{"compound": "bare C54-TiSi₂(001) vs. a-SiO₂ (4.1 OH/nm²)", "system": "initial uptake of HfCl4 after the inhibitor aniline (100 Pa; a layer with a one-molecule gap in each cell wherever it stays), P_prec = 10 Pa", "method": "transition-state theory on optB88-vdW//r²SCAN+rVV10 (no better than guessing on published processes)", "remark": "r2SCAN+rVV10 missed its lab check on sticking probabilities; first steps on ideal surfaces, not a film's selectivity; one patch of a glass that a learned potential made; the limits are for a further step that takes 1 s or no time; the slab has a lower form; this approach missed its lab check on selectivity; uptake on TiSi2(001) is rough", "lower limit of log10 of the uptake rate on TiSi₂(001) over that on SiO₂ at 150 °C": -12.6, "lower limit of log10 of the uptake rate on TiSi₂(001) over that on SiO₂ at 250 °C": -13.6, "lower limit of log10 of the uptake rate on TiSi₂(001) over that on SiO₂ at 350 °C": -14.2, "upper bound on log10(r_TiSi₂(001)/r_SiO₂) at 150 °C": -2.8, "upper bound on log10(r_TiSi₂(001)/r_SiO₂) at 250 °C": -3.2, "upper bound on log10(r_TiSi₂(001)/r_SiO₂) at 350 °C": -3.3}